Simulation summary

compound	case	method	remark	direct multiphonon capture cross-section at 300 K (electron capture at charge +1) [cm²]
baddeleyite-type HfO2	missing oxygen atom next to niobium on the hafnium site, on the O site with 4 Hf neighbours at a mean 2.20 Å, net spin 0 μB at charge +1 and 1 μB at charge 0	DD-r2SCAN + one-dimensional multiphonon theory with HSE06 coupling	other routes probably dominate; such values missed their lab check badly, and real capture can be far faster	5.1e-19